At the transition-state theory on optB88-vdW//r2SCAN+rVV10 (no better than guessing on published processes) level, the initial uptake of tricarbonyl(2,3-dimethylbutadiene)ruthenium after the inhibitor pyridine (100 Pa; a layer with a one-molecule gap in each cell wherever it stays) on adsorbate-free TiN(100) versus a-Si₃N₄ with coverages of 4.3 NH₂ nm⁻² and 4.3 NH nm⁻² (10 Pa precursor partial pressure) (remark: r2SCAN+rVV10 missed its lab check on sticking probabilities; first steps on ideal surfaces, not a film's selectivity; one patch of a glass that a learned potential made; the limits are for a further step that takes 1 s or no time; the slab has a lower form; this approach missed its lab check on selectivity; uptake on TiN(100) may be too low) shows a lower limit of log10 of the uptake rate on TiN(100) over that on Si3N4 (150 °C) of -6.2, a lower limit of log10 of the uptake rate on TiN(100) over that on Si3N4 (250 °C) of -8.1, a lower limit of log10 of the uptake rate on TiN(100) over that on Si3N4 (350 °C) of -9.4, a upper limit of log10 of the uptake rate on TiN(100) over that on Si3N4 (150 °C) of -2.8, a upper limit of log10 of the uptake rate on TiN(100) over that on Si3N4 (250 °C) of -2.7 and a upper limit of log10 of the uptake rate on TiN(100) over that on Si3N4 (350 °C) of -2.7.